rev-vdW-DF2 predicts that the Rh₅CuAl₆ (001) surface in Immm, orthorhombic (19.1 Å thick layer) has a calculated band gap of 0.00 eV.
HSE06 hybrid DFT predicts that the Ti₆GaC (112̄0) surface in R3̄, rhombohedral (11.6 Å thick layer) has a calculated band gap of 0.00 eV.